DFT results

orthorhombic Cd$_3$Pb$_2$S$_4$Se (No. 44), (001) plane strained biaxially by -0.75% by PET-MAD-S 1.6+D3(BJ) (machine-learned potential) → energy relative to the unstrained cell 0.279 meV/atom, mean in-plane stress, positive in tension -0.207 GPa
In3GaP4 (Pmmm), at 4.5 GPa by DFT-PBEsol → volume 18.6 Å³ per atom
trigonal BGaN$_2$ (No. 156) by DFT-PBEsol → bulk modulus 246 GPa
monoclinic Cd$_3$Se$_4$TeZn$_2$ (No. 8) by PET-OMat-S (machine-learned potential) → volume 28.4 Å³ per atom
Re2OsB2 (P4/mbm) by DFT-r2SCAN → formation energy -0.05 eV per atom
orthorhombic Ni$_5$Pd$_2$ (No. 71) by MACE-MPA-0 (machine-learned potential) → lowest optical phonon at the zone centre (negative if imaginary) 78.21 cm⁻¹
CdTeMoO6, sheet, +1.5% biaxial strain in its plane by PET-OMat-S+D3(BJ) (machine-learned potential) → energy relative to the unstrained cell 3.174 meV/atom, mean in-plane stress, positive in tension 2.105 N/m
GeSe (germanium monoselenide), 2D form, in-plane uniaxial ε = -2%, ⊥ shortest lattice translation by DFT-PBEsol → ionization potential 4.27 eV